DFT results

- orthorhombic Cu2GeS3 [Imm2]: r²SCAN (remark: only rough, in a semimetal) ratio of the second-largest to the largest principal plasma energy 0.50
- YMg2Au3 [P-3m1], (0001) surface: r²SCAN surface energy 1.02 J/m2
- CuCd2AlS4 [I-4]: r²SCAN ion-clamped dielectric constant (r²SCAN) 5.90
- rhombohedral Nb3N2 [R-3c]: r²SCAN electric field gradient Vzz at the N site -0.17 10²¹ V/m², EFG asymmetry parameter η at N 0.00, ¹⁴N NQR frequency ν_+ 0.0616 MHz